| crystal | symmetry | case | theory | remark | total spin moment m<sub>s</sub> of the cell [μB] | maximum atom-resolved spin moment [μB] |
|---|---|---|---|---|---|---|
| LaMnF5 | C2/c | Cr substituting for Mn, 1 in 4 | PBEsol+U | not the ground state | 19 | 4.702 |